Au3 Sc1(0 0 1) slab [Pmmn, orthorhombic], thickness t = 14.9 Å | r²SCAN | E_vac − EF: 4.43 eV
As1 Cu3 Se4 [Pmn2₁, orthorhombic] | GAM | DOS within ~0.4 eV of EF: 0.313 states/eV per atom
Ag1 Al4 Ge2 Y1(101̄0) slab [R3̄m, rhombohedral], thickness t = 3.6 Å | LDA | DOS within ~0.2 eV of EF: 0.591 states/eV per atom
Sn2Sb2Se5 [P-3m1] | TASK | theoretical largest eigenvalue gap in the neighborhood of the Fermi level: 0.590 eV | theoretical highest occupied to lowest unoccupied eigenvalue gap: 0.590 eV